Simulation summary

Calculations on CoMg₂In₂ [P4/mmm, #123] with mBEEF (remark: doubtful: the cell and its end members may not have kept one structure) yield an energy relative to the composition-weighted average of CoIn₄ and CoMg₄ in their Pm3̄m forms of -88.42 meV per atom.
Calculations on CoMg₃In [P4/mmm, #123] with mBEEF (remark: doubtful: the cell and its end members may not have kept one structure) yield an energy relative to the composition-weighted average of CoIn₄ and CoMg₄ in their Pm3̄m forms of -76.67 meV per atom.